First-principles data

compound & system & functional & remark & minimum segregation energy over all sites, relative to a substitutional site in bulk Cu (negative if bound) [eV] \\
\hline
Y at the fcc Cu Σ9 (221)[1$\bar{1}$0] symmetric tilt GB & areal solute density 1/0.77 nm⁻² & RPBE & the same calculation in r2SCAN missed its lab check & -1.13 \\
ruthenium at the coincidence-site-lattice interface between copper (111) and tantalum-terminated rock-salt TaN(111) & one solute atom per 0.72 nm², with TaN strained -2.3% and -2.3% to fit a 13:9 surface-cell match at 13.9° rotation & RPBE & not checked against measurements; an idealized interface, with no sites tried inside the TaN; the partner has distorted & -0.79 \\